Computed values

## Pd2AgAl [P4/mmm]
DFT-r2SCAN results
volume: 15.1 Å³/atom

## Al$_3$PAsSb [Cm, no. 8], [010]–[001] shear strain: +4.5%
DFT-HSE06 results
lowest optical phonon at the zone centre (negative if imaginary): 54.42 cm⁻¹